PBE+SOC gives the (111) surface of Rh [Fm-3m] (6.5 Å film) a density of states within about 0.2 eV of the Fermi level of 1.659 states/eV per atom.

PBE gives hcp Li a density of states within about 0.2 eV of the Fermi level of 0.492 states/eV per atom and a mean Fermi velocity of 7.675 10⁵ m/s.

optB88-vdW gives HfOTe [#156] a density of states within about 0.2 eV of the Fermi level of 0.287 states/eV per atom and a mean Fermi velocity of 3.270 10⁵ m/s.

RPBE predicts that a (110) film of NiAl (around 10 angstroms thick, outermost aluminum swapped out for tin) has a density of states within about 0.2 eV of the Fermi level of 0.596 states/eV per atom.